Simulation summary

| formula | symmetry | case | method | remark | result |
|---|---|---|---|---|---|
| a-In–Ga–Zn–O with cation ratio In:Ga:Zn = 4:2:3 | - | O atom (bonded to 2 Ga and 1 Zn; 1.50 Å from the defect) at interstitial H (charge +1; as a hydroxyl; nearest metals Zn at 2.5 Å, Zn at 2.5 Å, In at 2.5 Å, Ga at 2.8 Å and Ga at 2.8 Å) | DFT (r2SCAN) | such values missed their lab check; a learned potential made the glass | ¹⁷O quadrupolar coupling constant C_Q 3.88 MHz; quadrupolar asymmetry 0.89 |
| a 3-atom Ag cluster on Ru(0001), with a quarter layer of O in hcp hollows (2×2) | - | lowest flat-lying form | r2SCAN+rVV10 | the slab's magnetism may be an artefact | minimum intra-cluster Ag-Ag bond length 2.77 angstrom; d_min to surface Ru 2.77 angstrom; Q_Bader of the cluster 0.33 e; sum of the Hirshfeld spin moments of the cluster atoms 0.0 μ_B; adhesion energy of the cluster to the support, without cluster relaxation energy (positive = attractive) 5.59 eV |
| initially clean bixbyite In2O3(111) after adsorption of 6.8 HBr/nm² | - | 1.78 nm² supercell | r2SCAN+rVV10 | a rebuilt layer, which a real surface needn't reach | ⟨q_Bader⟩ before modification, lifted surface In bonded to 3 added Br 1.91 e; mean Bader charge after the modification, lifted surface In bonded to 3 Br of the added atoms 1.55 e; mean interatomic distance r(In–O) in the unmodified structure for back bonds that remain intact when surface In binds 3 added Br and is lifted 2.146 angstrom; ⟨d(In–O)⟩ after modification (unbroken back bonds, lifted surface In bound to 3 added Br) 2.124 angstrom |
| Ir | Fm-3m | Li on Ir's site | PBEsol on r2SCAN geometries | not checked against measurements | dissolution energy of Li, referenced to bulk Li -0.31 eV |
| Ge-Ge bond cleavage in Ge(GeH3)F2-GeH3 (a cluster model of germanium) by OH⁻ in aqueous solution | - | 3 extra explicit H2O, [etchant] = 1 M, associative pathway | ωB97M-V/SMD//B3LYP-D4 | this method missed its lab check | reactant-complex free energy at 25 °C, referenced to the free reactants 35.8 kJ mol⁻¹; G(first intermediate, adduct) − G(separated reactants) at 25 °C -41.9 kJ mol⁻¹; ΔG of the second intermediate vs. separated reactants (bond broken, new group bound to the center, 25 °C) 47.1 kJ mol⁻¹; Gibbs free energy change at 25 °C from the isolated reactants to the third transition state (transfer of hydrogen) 64.1 kJ mol⁻¹; ΔG of the product complex vs. separated reactants (25 °C) -56.4 kJ mol⁻¹ |
| loss of one H atom from adsorbed SiH3Br to the W(110) surface, leaving SiH2Br* and H* | - | - | harmonic transition-state theory on rev-vdW-DF2 | this method missed its lab check on barriers; it probably has a faster way to split | log₁₀ of the forward rate constant kf (s⁻¹) at 200 °C 12.9; log₁₀ of the forward rate constant kf (s⁻¹) at 300 °C 12.9; log₁₀ of the forward rate constant kf (s⁻¹) at 400 °C 13.0; lg(k_rev/s⁻¹) at 300 °C, site-normalised, unit coverages 9.4; log10 of the reactive sticking coefficient at 300 °C 0.0 |
| (0001) surface of β-Si3N4 with 6.0 OH and 6.0 NH groups per square nanometre | - | bis(cyclopentadienyl)ruthenium adsorbed, surface cell area 1.50 nm² | transition-state theory on ωB97M-V//r2SCAN+rVV10 | not checked against measurements; the slab has a lower form | Arrhenius desorption activation energy of the intact molecule at 250 °C 0.64 eV; log10 of the rate constant for non-dissociative desorption in s⁻¹ at 150 °C 9.1; log10 of the rate constant for non-dissociative desorption in s⁻¹ at 250 °C 10.6; log10 of the rate constant for non-dissociative desorption in s⁻¹ at 350 °C 11.6; log10 of the rate constant for non-dissociative desorption in s⁻¹ at 450 °C 12.2 |
| wurtzite GaN | P63mc | interstitial Ni, with the pure elements as reservoirs | r2SCAN with HSE06 band edges | a lower state may be missing; not checked against measurements | formation energy for EF in the middle of the band gap 4.24 eV; preferred defect charge q with the electron chemical potential at mid-gap 1 e |
| a-SiO2 slab with 4.1 surface OH per nm² | - | reaction O-H* + HfCp(NMe2)3 → O-Hf(C5H5)(NMe2)2* + HNMe2 (HfCp(NMe2)3 = (cyclopentadienyl)tris(dimethylamido)hafnium) at a full inhibitor layer of trimethoxy(propyl)silane (bound by Si(nPr)(OMe)3 + H* → SiC5H13O2* + CH4O; 2.8 per nm²), less one molecule per cell,, surface cell area 1.45 nm² | HSE06-D3(BJ)//r2SCAN+rVV10 | not checked against measurements; from a constrained structure, not a true saddle; one patch of a glass that a learned potential made; the slab has a lower form; the top may be a constrained point on the way into the layer | ΔE‡ relative to the separated reactants 0.22 eV; shift of the transition-state energy by the inhibitor, inhibited less uninhibited surface, each at its best site 1.88 eV |
| alpha-GeSe | Pnma | interstitial Ni | DD-RSH-CAM | a lower state may be missing; a charge may not be stable; this method missed its lab check on levels | E_ZPL (hole capture, initial charge +1) 1.07 eV; dFC (hole capture, initial charge state +1) 0.73 eV |
| gas-phase dissociative ionization e⁻ + Ta(iPr)Cl4 → TaCl4⁺ + iPr + 2 e⁻ | - | - | ωB97M-V//ωB97X-D3(BJ) | not checked against measurements | 0 K thermochemical limit for the reaction 9.27 eV |
| gas-phase dissociative electron attachment e⁻ + GaMe2(OPh) → GaMe2⁻ + OPh | - | - | r2SCAN-D4//ωB97X-D3(BJ) | not checked against measurements | 0 K thermochemical limit for the reaction 2.42 eV |
| α-Al2O3 | R-3c | P_O defect, charge +1, atom: P with 1 O at 1.84 Å and 4 Al at 2.13 to 2.34 Å, part of the defect | r2SCAN ΔSCF | such values missed their lab check, which had only other elements | P 2p binding energy minus that of phosphorus substituting for aluminum in charge state +2 -6.91 eV; P 2p initial-state CLS vs. P_Al (q = +2) -6.87 eV; core-hole screening contribution to the P 2p binding-energy shift with respect to substitutional P_Al with charge +2 -0.04 eV |
| gas-phase reaction Ru(EtCp)(dmpd) → Ru(dmpd) + EtCp | - | dmpd: 2,4-dimethylpentadienyl | optB88-vdW//PBE0-D3(BJ) | not checked against measurements | enthalpy change for the reaction at 298 K 485.8 kJ mol⁻¹ |
| amorphous HfO2 on an amorphous InGa3Zn2O8 substrate | - | O atom (bonded to 1 Ga at 1.75 Å, 1 Zn at 2.00 Å and 1 In at 2.08 Å; 3.0 Å from the defect's centre; 1.8 Å into the amorphous InGa3Zn2O8 from the interface) at an O vacancy with added F (charge +1; 0.8 Å into the amorphous InGa3Zn2O8 from the interface) in a stack | r2SCAN ΔSCF on HSE06 geometries | atoms' shifts narrowly missed their lab check; one small model of the interface; includes a wider rearrangement of the stack | O 1s CLS vs. mean BE inside defect-free a-InGa3Zn2O8 -0.07 eV |
| diffusion of the O vacancy along the Σ13 (510)[001] symmetric tilt grain boundary in rock-salt MgO | - | net charge 0 e | DD-PBE0 | not checked against measurements; not relaxed in its magnetic state | [001] migration barrier 3.46 eV; [1-50] migration barrier 3.98 eV; migration barrier along the easiest direction, referenced to bulk -1.49 eV; migration barrier in the easiest direction minus the bulk's, plus the segregation energy -2.16 eV |
| dissociation of adsorbed AlH(CH3)Cl into Al(CH3)Cl* and H* on Al-terminated Al3Ta(110) | - | - | harmonic transition-state theory on optB88-vdW//rev-vdW-DF2 | the same calculation in rev-vdW-DF2 missed its lab check on barriers | log₁₀ of the forward rate constant kf (s⁻¹) at 200 °C 6.8; log₁₀ of the forward rate constant kf (s⁻¹) at 300 °C 8.0; log₁₀ of the forward rate constant kf (s⁻¹) at 400 °C 8.9; log10 of the reactive sticking coefficient at 300 °C 0.0 |
| gaseous RuClBr3 | - | name: tribromochlororuthenium | r2SCAN-D4//ωB97X-D3(BJ) | - | ΔE(singlet → triplet) excluding zero-point energy 0.19 eV; relative electronic energy of the quintet (singlet = 0) 0.00 eV |
| perovskite SrTiO3 with 3 Sr replaced by Ba in a supercell of 4 formula units | - | lowest arrangement found, (110) film at +2% biaxial strain, space group Pm, pseudocubic axes a ≤ b, single domain at 0 K and fixed strain | DFT (PBEsol) | the same calculation in r2SCAN+rVV10 missed its lab check; for one orientation of the dopants; the cell is polar, so this may be a frozen ferroelectric's response; omits the quantum motion that keeps real SrTiO3 non-polar | smallest eigenvalue of the static dielectric tensor 28.1; intermediate principal value of the static permittivity tensor 59.1; max. principal static k-value 61.8 |
| gas-phase dissociation MoO2(NMe2) → MoO(NMe2) + O | - | - | ωB97M-V//ωB97X-D3(BJ) | not checked against measurements | bond strength (BDE, 0 K) 6.51 eV |
| regular Si-N bond near the interface of Si3N4 on Si(001) | - | 0.5 Å into the Si from interface 1, total charge 0, reaction: Si-N + H2O → Si-OH + H-N | r2SCAN+rVV10 | one path at one site in one model; not checked against measurements | energy of the transition state relative to the final state 0.59 eV |
| isolated neutral Hg–Bi atom pair | - | lowest state identified, spin-unrestricted SCF | scalar-relativistic r2SCAN | - | ⟨S^2⟩ at 1 Å separation 0.75; ⟨S^2⟩ at 1.1 Å separation 0.75; ⟨S^2⟩ at 1.2 Å separation 0.75; ⟨S^2⟩ at 1.3 Å separation 0.76; ⟨S^2⟩ at 1.4 Å separation 0.75; ⟨S^2⟩ at 1.5 Å separation 0.75 |
| bare anatase TiO2(101) | - | surface Ti atom (bonded to 5 O, and to O of the adsorbate; 0.7 Å below the adsorbate-free surface's top heavy atom) beside intact adsorbed HCOOH, coverage 0.86 per nm² | r2SCAN ΔSCF on r2SCAN+rVV10 geometries | its calibration, in a metal, may not carry over; less sure for a transition metal in a compound | Ti 2p3/2 XPS peak position on a binding-energy scale zeroed at the adsorbate-free surface's vacuum level and calibrated with one measured line 463.54 eV |
| rutile-type TiO2 with 1 Dy and 1 Ta substituted on the Ti sublattice per 8-formula-unit cell | - | most stable configuration found, cell and ions fully relaxed, Cm symmetry, ideal rutile axes (a ≤ b) | r2SCAN+rVV10 | not checked against measurements; the cell is polar, so this may be a frozen ferroelectric's response; undoped rutile TiO2 comes out much too soft; includes local shifts around the defects | P_ion (formal charges) 4.2 μC/cm2 |
| otherwise Cl-covered Si(001)-2×1 | - | reaction CH3* + H* → CH4(g) (recombinative desorption) at the two atoms of one dimer (Si-CH3 and Ge-H), 2.36 nm² cell | HSE06-D3(BJ)//r2SCAN+rVV10 | r2SCAN+rVV10 missed its lab check on barriers; a higher saddle may lie on the way; other bonds change too; the surface rearranged as it relaxed | activation energy 2.44 eV; backward activation energy from the adsorbed product complex 1.02 eV |
| a-In–Ga–Zn–O with cation ratio In:Ga:Zn = 1:4:1 | - | Ga atom (bonded to 5 O at 1.85 to 2.08 Å), pristine, quenched model 1 | HSE06 on r2SCAN geometries | such values missed their lab check; a learned potential made the glass | quadrupole interaction constant C_Q of the ⁷¹Ga nucleus -13.2 MHz |
| a-In–Ga–Zn–O with cation ratio In:Ga:Zn = 5:1:3 | - | Zn atom (bonded to 4 O; 3.63 Å from the defect) at an O vacancy holding two H (charge 0; as two H on metals; the missing O was bonded to 3 In and 1 Ga; nearest metals Ga at 1.9 Å, In at 2.3 Å, In at 2.3 Å, In at 2.4 Å and In at 3.5 Å) | HSE06 on r2SCAN geometries | such values missed their lab check; a learned potential made the glass | ⁶⁷Zn C_Q 31.2 MHz |
| cubic Y2O3 | Ia-3 | Mo on Y's site, on the 8a site with 6 O neighbours at a mean 2.28 Å | r2SCAN with HSE06 band edges | less sure for a partly filled d or f shell; the host's gap may be too narrow | E(+3/+2) - E_VBM 2.08 eV; E_CBM - E(+3/+2) 3.58 eV; E(+2/+1) - E_VBM 2.77 eV; E_CBM - E(+2/+1) 2.88 eV; E(+1/0) - E_VBM 3.31 eV; E_CBM - E(+1/0) 2.34 eV |
| gas-phase ion-pair dissociation e⁻ + SnHI2 → SnI2⁺ (rearranged) + H⁻ + e⁻ | - | - | r2SCAN-D4//ωB97X-D3(BJ) | not checked against measurements | 0 K thermochemical limit for the reaction 9.26 eV |
| anatase TiO2 with 1 Y for Ti and 1 interstitial H in 8 formula units | - | lowest arrangement found, stress-free, space group P1, the ideal anatase cell's axes a ≤ b | DFT (PBEsol) | not checked against measurements; the cell is polar, so this may be a frozen ferroelectric's response; includes local shifts around the defects | P_ion (formal charges) 5.7 μC/cm2 |
| F_O in low-density a-InGaZnO4 (5.24 g/cm³) | - | - | DFT (r2SCAN) | a learned potential made the glass; not checked against measurements; some of its traps are shallow in r2SCAN, and may ionise in a larger cell | σ[ε(+1/-1)], site-to-site 0.19 eV |
| silicon vacancy (V_Si) in the vicinity of the Si(110)-SiO2 interface | - | 2.9 Å into Si from interface 1, 4-fold Si-coordinated site | TASK | one site in one model; shallow levels aren't counted; a nearby site is lower; a lower state of another sort isn't counted | energetically favored charge state with EF at the VBM of silicon 0.00 e; charge state of lowest formation energy at the Si conduction band minimum -2 e |